DFT results

[r²SCAN+rVV10] a free-standing (101) film of 8 cation layers cut from polar orthorhombic (Pca21) ZrO2, polar axis c, in-plane lattice relaxed, with areas as cut, with 1 × (OH⁻ added on the positive face and H⁺ added on the negative face) per 37 Å² cell (remark: not checked against measurements): vertical distance from cation layer 7 to cation layer 8, counted from the surface with positive bound charge = 1.656 angstrom